crystal & symmetry & case & method & remark & result \\
\hline
copper zinc tin sulfide (Cu$_{2}$ZnSnS$_{4}$) & P$\bar{4}$2c & neutral native Zn interstitial, supercell size: 32 atoms & r2SCAN meta-GGA & - & greatest distance moved by any host atom 3.234 Å \\
tin titanium oxide (SnTiO$_{3}$) & - & freestanding sheet & GGA-PBEsol & - & valence band maximum below the vacuum level 5.39 eV \\
V6IrGa & Pm-3 & neutral V-on-Ir antisite, 32-atom cell, from the pure elements & r2SCAN+SOC & doubtful: it includes the strain energy of another functional's geometry & defect formation enthalpy ΔH$_{f}$ 2.12 eV \\
SiSn & Fmmm & (001) surface plane, 5.5 Å thick hydrogen-passivated film & r2SCAN meta-GGA & - & EA 3.94 eV \\
CdZn4SeTe4 & Cm & Sb substituting for Cd, 1 in 5 & HSE06 hybrid DFT & - & energy of substitution 2.86 eV \\
2H-SiGe & - & - & PET-MAD-S 1.6 (machine-learned potential) & - & bulk modulus B$_{0}$ 80 GPa \\
strontium vanadium oxide (SrVO$_{3}$) & P2$_{1}$/m & (010) surface plane, 4.0 Å thick film & DFT-LDA & - & total magnetic moment per atom 0.20 μB per atom \\
discandium carbide (Sc$_{2}$C) & P$\bar{3}$m1 & Sc-site Au, 1/18 substitution & HSE06 hybrid DFT & doubtful: it includes the strain energy of another functional's geometry & energy of substitution 1.23 eV \\
Sc3SiSe2 & C2/c & - & GGA-PBEsol & - & cell volume per atom 19.7 Å3/atom \\
CaCuPtGe2 & I-4m2 & - & r2SCAN meta-GGA & - & DOS within ~0.4 eV of E$_{F}$ 0.420 states/eV per atom \\
silver copper selenide (AgCu$_{8}$Se$_{6}$) & R$\bar{3}$ & Se-site Te, 1/12 substitution & HSE06 hybrid DFT & doubtful: the cells may differ in a second way, such as a distortion that only some of them made, so their differences needn't come from the stated change & energy of substitution 0.00 eV \\
potassium actinium bismuth selenide (K$_{2}$AcBiSe$_{4}$) & P2/m & - & HSE06 hybrid DFT & - & theoretical largest energy gap near the Fermi level 2.328 eV; theoretical E$_{gap}$ (HOMO-LUMO) 2.328 eV \\